Task: estimate the transition-state theory on optB88-vdW//r2SCAN+rVV10 (no better than guessing on published processes) result for the initial uptake of tricarbonyl(2,3-dimethylbutadiene)ruthenium with no inhibitor on Si(100)-(2×1), with one H on each dimer atom versus methylated amorphous SiO2 (a model of SiOCH), with 2.8 Si-CH3 and 1.4 OH per nm² (10 Pa precursor partial pressure) (remark: r2SCAN+rVV10 missed its lab check on sticking probabilities; first steps on ideal surfaces, not a film's selectivity; one patch of a glass that a learned potential made; the limits are for a further step that takes 1 s or no time; the slab may have a lower form; this approach missed its lab check on selectivity; uptake on SiOCH may be too low).
Answer: lower bound on log10 of the ratio of the uptake rate on H-terminated Si to that on SiOCH at 250 °C -3.3, lower bound on log10 of the ratio of the uptake rate on H-terminated Si to that on SiOCH at 350 °C -2.4, upper limit of log10 selectivity (ratio of uptake rates) for H-terminated Si over SiOCH at 250 °C -1.5 and upper limit of log10 selectivity (ratio of uptake rates) for H-terminated Si over SiOCH at 350 °C 0.1